First-principles data

BaKSb [F-43m, no. 216] by DFT-HSE06 -> formation energy -0.91 eV/atom
Ti4ZrHfN6 [Cm, no. 8] by WC -> formation energy -2.13 eV/atom
VAg2BaSe2S2 [C2, no. 5] by DFT-r2SCAN (remark: doubtful: it includes the strain energy of another functional's geometry) -> formation energy -1.00 eV/atom
Sn4Ge4SeS3Te4 [Cm, no. 8] by rev-vdW-DF2 -> formation energy -0.28 eV/atom
SnGaCuSiO6 [R3, no. 146] by MACE-MPA-0 (machine-learned potential) -> formation energy -1.81 eV/atom
Ti4C3O [Pm-3m, no. 221] by DFT-PBEsol -> formation energy -1.41 eV/atom
GaAl2Zn3Ir6 [Cmmm, no. 65] by DFT-r2SCAN -> formation energy -0.58 eV/atom
ZnHg2S3 [Cmc21, no. 36] by PET-OMat-S (machine-learned potential) -> formation energy -0.35 eV/atom
ZnCaBa [C2/m, no. 12] by r2SCAN+SOC (remark: doubtful: it includes the strain energy of another functional's geometry) -> formation energy -0.11 eV/atom
ReTa2S5Se [Cm, no. 8] by r2SCAN+D3(BJ) -> formation energy -1.11 eV/atom
CoY2MgC [P4/mmm, no. 123] by WC (remark: doubtful: it includes the strain energy of another functional's geometry) -> formation energy -0.26 eV/atom
Ge3N4 [P31c] by MACE-MPA-0 (machine-learned potential) -> formation energy -0.11 eV/atom; vs experiment: Ge3N4 (phase not stated): formation enthalpy = -15.1 kcal/mol (298 K)